First-principles data

Calculations on Ag substituting for Pd (site 3 of 4) in TiPd9Al2 (P4/mmm) (1 in 36) with r2SCAN yield a substitution energy of 0.37 eV.
With N12, we obtain for Zr₄Sn₂CN (P-3m1, No. 164) a density of electronic states g(E) within roughly 0.4 eV on either side of the Fermi level of 0.422 states/eV per atom.
With r2SCAN, we obtain for the (001) surface of V11Ru (Immm) (12.5 Å film) a surface energy per unit area of 2.87 J m-2.
Calculations on the neutral point defect Teᵢ in ordered ZnS₀.₂₅Te₀.₇₅ (Amm2, No. 38) (supercell size: 32 atoms) with evGW0@PBEsol yield a calculated max. energy gap near E_F of 1.765 eV and a calculated energy gap between occupied and unoccupied states of 1.765 eV.
Calculations on BaIrIn₂ (R3m, No. 160) with r2SCAN yield an E_form of -0.41 eV/atom.
Calculations on the (110) facet of Hf₅Co₄Zn (P4/mmm, No. 123) (slab thickness = 6.7 Å) with HSE06 (remark: doubtful: it includes the strain energy of another functional's geometry) yield a surface energy per unit area of 2.24 J m-2.
With SOGGA, we obtain for Sc₂IrNi₃ (R-3m, No. 166) a volume of 13.9 Å^3/atom.
Calculations on Ti3Ge (I4/mmm) with HSE12 yield a density of electronic states g(E) within roughly 0.4 eV on either side of the Fermi level of 0.585 states/eV per atom.
Calculations on the (001) facet of SrNiGe₂ (Cmcm, No. 63) (slab thickness = 8.3 Å) with r2SCAN yield a density of electronic states g(E) within roughly 0.2 eV on either side of the Fermi level of 0.611 states/eV per atom.
With PBEsol, we obtain for the (110) facet of Al₂SiSe (I-42d, No. 122) (slab thickness = 4.0 Å) an ionization potential of 5.30 eV.
With MVS, we obtain for a neutral Sc vacancy (site 1 of 4) in Y2Sc5GaN8 (C222) (32-atom cell) a calculated max. energy gap near E_F of 1.247 eV and a calculated energy gap between occupied and unoccupied states of 0.000 eV.
With PBEsol, we obtain for Pt₂BiSbSe₂ (Pm, No. 6) a ΔE_mix vs. Pmn21 PtSbSe and Pmn21 PtBiSe of -0.272 meV per atom.
With PBEsol, we obtain for the point defect Ru(Cd) in cadmium(II) selenide (CdSe) (Fm-3m, No. 225) (x_Ru = 3.7%) (remark: doubtful: the moment doesn't fit the electron count, so bands are partly filled on this k-mesh) a calculated energy gap between occupied and unoccupied states of 0.000 eV.
With r2SCAN, we obtain for the point defect N(S) (5-fold site) in Mn₂SnS₄ (Cmmm, No. 65) (1 out of 16) a lattice parameter a of 7.233 Å, a b lattice parameter of 10.34 Å, a lattice parameter c of 3.643 Å, a mean distance between the dopant and its 5 nearest neighbours of 2.153 Å and a relative variation of the volume per atom of -3.220 %.
With LDA, we obtain for the (10-10) facet of ordered CaMg₁.₅Zn₀.₅ (P6₃/mmc, No. 194) (slab thickness = 10.6 Å) a calculated energy band gap of 0.00 eV.
With vdW-DF-cx, we obtain for the (010) facet of Hf₃PTe₃ (P2₁/m, No. 11) (slab thickness = 7.6 Å) (remark: doubtful) a density of electronic states g(E) within roughly 0.2 eV on either side of the Fermi level of 0.478 states/eV per atom.
With PBEsol, we obtain for the point defect Ru(Ir) in BaIrRhCu (R3m, No. 160) (1 out of 8) a density of electronic states g(E) within roughly 0.4 eV on either side of the Fermi level of 0.867 states/eV per atom, a spin polarization around the Fermi energy of -5.26 % and a largest local magnetic moment (spin contribution) of 0.863 μ_B.
Calculations on dicobalt diphosphate (Co₂P₂O₇) (P2₁/c, No. 14) with PBEsol (remark: not the ground state) yield a calculated energy gap between occupied and unoccupied states of 0.292 eV.
Calculations on the (001) facet of Ir₈Pd (I4/mmm, No. 139) (slab thickness = 3.8 Å) with PBEsol yield a surface energy per unit area of 3.10 J m-2.
Calculations on the (110) facet of Ti₄AlSb (C2/m, No. 12) (slab thickness = 6.8 Å) with MACE-MPA-0 (machine-learned potential) yield a surface energy per unit area of 1.59 J m-2.
Calculations on the neutral point defect Va(As) (site 1 of 2) in In₃PAs₂ (P6₃mc, No. 186) (supercell size: 36 atoms) with PBEsol (remark: doubtful) yield a net spin magnetization integrated over the cell of 0.333 μ_B and a largest local magnetic moment (spin contribution) of 0.022 μ_B.
With HSE06, we obtain for NbW₇ (R-3m, No. 166) a density of electronic states g(E) within roughly 0.4 eV on either side of the Fermi level of 0.306 states/eV per atom.
Calculations on the (100) facet of rubidium iodate (RbIO₃) (Pmn2₁, No. 31) (slab thickness = 12.6 Å) with MACE-MPA-0 (machine-learned potential) yield a surface energy per unit area of 0.18 J m-2.
With LDA, we obtain for the point defect I(Se) in WMoS₃Se (P-3m1, No. 164) (1 out of 6) a calculated energy gap between occupied and unoccupied states of 0.000 eV.
With r2SCAN, we obtain for the neutral point defect La(Pd) (site 3 of 3) in Ca₃La₃Pd₄ (C2, No. 5) (30 atoms per supercell, pure elements as reference) a defect formation enthalpy ΔH_f of 2.89 eV.
Calculations on a 2D sheet of Al₂Te₅ (C2/m, No. 12) (1L) with HISS+SOC yield an ionization potential of 5.45 eV.
Calculations on the neutral point defect Va(Au) (10-fold site) in Ca₃Au₈Sn₃ (P-1, No. 2) (28 atoms per supercell, pure elements as reference) with PBEsol yield a defect formation enthalpy ΔH_f of 0.74 eV.
With HSE06, we obtain for LiAgCu₁₆ (C2/m, No. 12) a volume of 12.4 Å^3/atom.
Calculations on the point defect Cd(In) (site 1 of 2) in Ti₁₂In₃Sn (Pmmm, No. 47) (1 out of 6) with r2SCAN yield a lattice parameter a of 5.225 Å, a b lattice parameter of 5.230 Å, a lattice parameter c of 10.46 Å, a mean distance between the dopant and its 12 nearest neighbours of 2.909 Å and a relative variation of the volume per atom of -0.297 %.
With HSEsol, we obtain for the (11-20) facet of Co₄Pd (R-3m, No. 166) (slab thickness = 7.6 Å) (remark: doubtful: the cells may be in different spin or electronic states, so their differences needn't come from the stated change) a total magnetic moment per atom of 1.67 μ_B/atom.
Calculations on the (110) surface of Sc3GaO (Cmcm) (12.7 Å film) with GAM yield an E_vac − E_F of 3.02 eV.
Calculations on a neutral S vacancy (site 1 of 2) in RbKSc2S4 (P-6m2) (32-atom cell) with r2SCAN yield a net spin magnetization integrated over the cell of 0.016 μ_B and a largest local magnetic moment (spin contribution) of 0.002 μ_B.